Computed values

According to HSE, the point defect Ru_i in Ge4Se3S in P-1 (ordered alloy) has a nearest-neighbour distance d_NN of Ru (neighbour: Ge), charge +2 of 2.35 angstrom, a nearest-neighbour distance d_NN of Ru (neighbour: Ge), charge +1 of 2.37 angstrom, a nearest-neighbour distance d_NN of Ru (neighbour: Ge), charge 0 of 2.36 angstrom, a nearest-neighbour distance d_NN of Ru (neighbour: S), charge -1 of 2.33 angstrom and a nearest-neighbour distance d_NN of Ru (neighbour: S), charge -2 of 2.31 angstrom.